DFT results

Within DFT (PBEsol), Ta-site Cr in monoclinic Ta2SnO6 in C2/c (1-in-8 replacement) is found to have a net spin moment of the cell of 1 μB.
A free-standing 2D crystal of monoclinic CuTeSeCl in P21/c (number of layers: 1) was studied in HSE06+D3, where its calculated smallest direct gap equals 2.306 eV.